Measurements on HfSiO4 (amorphous) find a band gap of 6.0 eV. Calculations on hafnium(IV) silicate (Cmmm, #65) with HSE06+D3(BJ)-ATM yield a calculated maximum bandgap in the neighbourhood of the Fermi energy of 3.540 eV and a calculated energy separation between the highest filled and lowest empty states of 3.540 eV.

With SCAN, we obtain for a sheet of Al2SeS an EA of 3.9 eV.

Calculations on ordered Sn0.5Si0.5O2(0 1 0) (Cmmm, #65) (9.8 Å film) with HSE06@PBE yield an E_vac − E_VBM of 8.3 eV.

Measurements on SiO2 (amorphous) find a mean surface energy of 0.259 J/m² (296 K, surface enthalpy, dried precipitated silica gel, heat of solution calorimetry). With GGA-PBEsol, we obtain for a (0 0 1) slab of keatite (silicon(IV) oxide) (4.6 Å film) a surface energy γ of 1.4 J/m^2.